Compound  Space group  System  Theory  Remark  Zr-91 spin-dipolar hyperfine constant A_dip (A∥ = A_iso + 2A_dip) [MHz]
monoclinic ZrO2  P21/c  Si on Zr's site next to interstitial O, charge +1, spin 1/2, about C1 symmetry, nucleus: Zr with 7 O at 2.06 to 2.25 Å, 3.01 Å from the atom with the most spin  PBEsol on HSE06 geometries  the isotropic part lacks core polarization  -2.13
HZO  Pc, monoclinic  hafnium-site yttrium next to hafnium-site magnesium (Y_Hf–Mg_Hf), polar orthorhombic phase, Hf and Zr in alternate (001) planes, charge 0, spin 1/2, about C1 symmetry, nucleus: Zr with 7 O at 2.05 to 2.27 Å, 2.09 Å from the atom with the most spin  PBEsol on HSE06 geometries  a lower, rearranged state exists; the isotropic part lacks core polarization  0.38